First-principles data

| compound | functional | remark | result |
|---|---|---|---|
| trigonal SnS2 (0001) covered by TiO2 (101) [I41/amd] | r2SCAN+rVV10 | - | interfacial work of separation 0.254 J/m^2; minimum distance across the interface d_min 2.92 angstrom; interfacial dipole 0.0434 eV |
| L12 VIr3 (110) covered by cubic Ir (110), lattice match 2 | r2SCAN+rVV10 | - | interfacial work of separation 7.48 J/m^2; minimum distance across the interface d_min 2.67 angstrom; junction contact potential 0.814 eV |
| Pna21 ZnCl2(110) on P-3m1 SrMg2As2(0001), fit 2 | r2SCAN+rVV10 | - | interfacial work of separation 0.707 J/m^2; minimum distance across the interface d_min 2.36 angstrom; interfacial dipole 1.45 eV |
| F-43m ZnS(100) on Fm-3m MgSe(100) | r2SCAN+rVV10 | - | interfacial work of separation 0.924 J/m^2; minimum distance across the interface d_min 2.64 angstrom; interfacial dipole 0.688 eV |
| tetragonal Sr4As2O (001) covered by cubic BaSe (100) | r2SCAN+rVV10 | - | interfacial work of separation 1.07 J/m^2; minimum distance across the interface d_min 3.01 angstrom; interfacial dipole 0.131 eV |
| Pm-3m TiIr3(110) on P42/mnm SnO2(110) | r2SCAN+rVV10 | this method failed a lab check: work of separation | interfacial work of separation 2.13 J/m^2 |
| P63/mmc Ru(0001) on P63/mmc Os(0001) | r2SCAN+rVV10 | - | interfacial work of separation 6.77 J/m^2; minimum distance across the interface d_min 2.65 angstrom; junction contact potential -0.375 eV |
| fcc Ni (110) covered by fcc Cu (110), lattice match 3 | r2SCAN+rVV10 | - | interfacial work of separation 4.86 J/m^2; minimum distance across the interface d_min 2.48 angstrom; junction contact potential 0.226 eV |
| hcp Os (10-10) covered by fcc Cu (111), lattice match 2 | r2SCAN+rVV10 | - | interfacial work of separation 4.19 J/m^2; minimum distance across the interface d_min 2.42 angstrom; junction contact potential -0.467 eV |
| trigonal La2O2S (01-11) covered by fcc Pt (111) | r2SCAN+rVV10 | this method failed a lab check: work of separation | interfacial work of separation 1.56 J/m^2 |
| orthorhombic AlGaN2 (100) [wurtzite (11-20)] covered by tetragonal TaO2 (100) | r2SCAN+rVV10 | this method failed a lab check: work of separation | interfacial work of separation 3.03 J/m^2 |
| R-3m Ba3V2O8(01-15) on R-3m Ba3As2O8(01-15), fit 2 | r2SCAN+rVV10 | - | interfacial work of separation 1.60 J/m^2; minimum distance across the interface d_min 2.58 angstrom; interfacial dipole 0.0256 eV |
| tetragonal Ag4SiO4 (101) covered by orthorhombic GeS (100) | r2SCAN+rVV10 | - | interfacial work of separation 0.969 J/m^2; minimum distance across the interface d_min 1.91 angstrom; interfacial dipole -0.120 eV |
| anti-Ruddlesden-Popper Ca4P2O (001) covered by cubic antiperovskite Ca3PN (110) | r2SCAN+rVV10 | - | interfacial work of separation 1.13 J/m^2; minimum distance across the interface d_min 2.41 angstrom; interfacial dipole -1.24 eV |
| P4/mmm TiAl(101) on P63/mmc Nb2AlC(0001) | r2SCAN+rVV10 | - | interfacial work of separation 4.52 J/m^2; minimum distance across the interface d_min 2.66 angstrom; junction contact potential -0.405 eV |
| Fm-3m Pt(111) on Fm-3m PbF2(111), fit 2 | r2SCAN+rVV10 | this method failed a lab check: work of separation | interfacial work of separation 0.871 J/m^2 |
| cubic SrTiO3 (100) covered by cubic RbF (100), lattice match 2 | r2SCAN+rVV10 | - | interfacial work of separation 0.579 J/m^2; minimum distance across the interface d_min 1.97 angstrom; interfacial dipole -2.26 eV |
| cubic SrF2 (110) covered by trigonal BeF2 (10-11) | r2SCAN+rVV10 | - | interfacial work of separation 0.796 J/m^2; minimum distance across the interface d_min 1.49 angstrom; interfacial dipole 1.23 eV |
| V(110) on HfN(110) (rock salt structure) | r2SCAN+rVV10 | - | interfacial work of separation 4.58 J/m^2; W_adh (upper limit 2 × metal surface energy) 4.58 J/m^2; contact angle θ 55.5 deg; interface distance d_int 1.89 angstrom |
| F-43m BeS(110) on F-43m ZnSe(110) | r2SCAN+rVV10 | - | interfacial work of separation 0.169 J/m^2; minimum distance across the interface d_min 3.39 angstrom; interfacial dipole -0.0423 eV |
| hexagonal WS2 (0001) covered by cubic LaSn3 (110) | r2SCAN+rVV10 | this method failed a lab check: work of separation | interfacial work of separation 0.610 J/m^2 |
| orthorhombic Rb2Se3 (010) covered by rock-salt LiF (100) | r2SCAN+rVV10 | - | interfacial work of separation 0.296 J/m^2; minimum distance across the interface d_min 2.88 angstrom; interfacial dipole 0.640 eV |
| hexagonal Ti (10-10) covered by cubic ZrN (100) | r2SCAN+rVV10 | - | interfacial work of separation 3.30 J/m^2; minimum distance across the interface d_min 2.15 angstrom; junction contact potential -1.88 eV |
| cubic RuSi (100) covered by rock-salt MgO (100) | r2SCAN+rVV10 | - | interfacial work of separation 0.879 J/m^2; minimum distance across the interface d_min 1.86 angstrom; interfacial dipole -1.92 eV |